Simulation summary

V₂BC (Cmcm) | r²SCAN | atomic volume: 9 Å3/atom
AgZn2F5 (C2/m) | r²SCAN | shear modulus: 18 GPa | elastic modulus (E): 49 GPa
CdGa₄Sb₄S (R3m) | r²SCAN+rVV10 | atomic volume: 28 Å3/atom
Rh₂Cu (P3̄m1) | anisotropic Eliashberg theory in r²SCAN | anisotropic Migdal–Eliashberg critical temperature Tc (r²SCAN, SOC-corrected where applicable): 0.0 K
BaCu₂SnSe₄ (Ama2) | r²SCAN | density ρ: 5.43 g/cc | energy relative to competing phases: -1 meV per atom | cohesive energy: 3.78 eV/atom [measured: density = 5.501 g/cm³ (orthorhombic, X-ray density)]
MgIn₂GeN₄ (I4̄2m) | AMSET without the carriers' screening of phonons (r²SCAN's bands fitted to HSE06's, with spin-orbit coupling) | hole mobility at 300 K (AMSET): 59 cm²/(V s) | AMSET-calculated p-type power factor maximized over carrier concentration at 300 K: 8.6 μW/(cm K²) | AMSET thermopower at 300 K for 10¹⁹ cm⁻³ hole doping: 351 μV/K | ZT_max (p-type, T = 300 K, κph assumed): 0.24 | hole mobility μh at 300 K along the second-highest-mobility axis (AMSET): 56 cm²/(V s) | inverse hole lifetime due to polar phonons in the impurity-free crystal at 300 K: 17.5 per ps
Ti₃Se₂S₄ (P3m1) | r²SCAN+rVV10 | atomic volume: 20 Å3/atom
AgMg₂AlS₄ (I4̄2m) | Boltzmann equation in the hybrid HSE06 | fractional contribution of the wave-like channel to κph at T = 300 K (BTE, HSE06 force constants): 4.20 % | κph anisotropy ratio (max/min, 300 K, HSE06-BTE): 1.07 | HSE06 Boltzmann-transport lattice thermal conductivity κl along the poorest-conducting direction at 300 K: 3.87 W/(m K) | average phonon broadening relative to mode frequency at 300 K from the BTE with the HSE06 hybrid functional: 2.10 % | average lattice thermal conductivity at 300 K (HSE06): 3.97 W/(m K)